G0W0@ωB97X-D3(BJ)//ωB97X-D3(BJ) gives gaseous AsOCl2 (name: dichlorooxoarsenic) (remark: not checked against measurements) an E<sub>B</sub> of occupied level 1 (numbered from the HOMO, degenerate levels grouped) of 10.8 eV, an E<sub>B</sub> of occupied level 2 (numbered from the HOMO, degenerate levels grouped) of 11.7 eV, an E<sub>B</sub> of occupied level 3 (numbered from the HOMO, degenerate levels grouped) of 11.8 eV, an E<sub>B</sub> of occupied level 4 (numbered from the HOMO, degenerate levels grouped) of 12.1 eV, an E<sub>B</sub> of occupied level 5 (numbered from the HOMO, degenerate levels grouped) of 12.4 eV and an E<sub>B</sub> of occupied level 6 (numbered from the HOMO, degenerate levels grouped) of 12.5 eV.